Calculations on CuPt-ordered GaAlAs2 with GW (G0W0 from PBE) yield a computed minimum direct energy gap of 1.722 eV.